- the reaction acac* + H2O* → Hacac* + OH* on Ir(100), Hacac: acetylacetone (enol), acac: acetylacetonate: harmonic transition-state theory on r2SCAN+rVV10//rev-vdW-DF2 (remark: the same calculation in rev-vdW-DF2 missed its lab check on barriers) log10 of the forward rate constant in s⁻¹ (200 °C, per site at unit coverages) 5.4, log10 of the forward rate constant in s⁻¹ (300 °C, per site at unit coverages) 6.3, log10 of the forward rate constant in s⁻¹ (400 °C, per site at unit coverages) 7.0, log10 of the backward rate constant in s⁻¹ (300 °C, per site at unit coverages) 5.1
- surface reaction CH3OH(ads) → CH3(ads) + OH(ads) on C6H6-covered Mo(110) (1.7 C6H6 per nm²), supercell area of 1.75 nm²: harmonic transition-state theory on RPBE//rev-vdW-DF2 (remark: the program warned about an electronic state) log10 of the forward rate constant in s⁻¹ (200 °C) 4.6, log10 of the forward rate constant in s⁻¹ (300 °C) 6.2, log10 of the forward rate constant in s⁻¹ (400 °C) 7.4, log10 of the backward rate constant in s⁻¹ (300 °C, per site at unit coverages) -6.8
- HCOOH(ads) → COOH(ads) + H(ads) on Me-amd-precovered (2.4 nm⁻²) Ru(10-15), 1.69 nm² cell, Me-amd: N,N'-dimethylacetamidinate: harmonic transition-state theory on rev-vdW-DF2 (remark: this method missed its lab check on clean surfaces' barriers; no saddle, as the path falls straight to the products) log10 of the forward rate constant in s⁻¹ (200 °C) 11.5, log10 of the forward rate constant in s⁻¹ (300 °C) 11.5, log10 of the forward rate constant in s⁻¹ (400 °C) 11.6, log10 of the backward rate constant in s⁻¹ (300 °C, per site at unit coverages) 2.7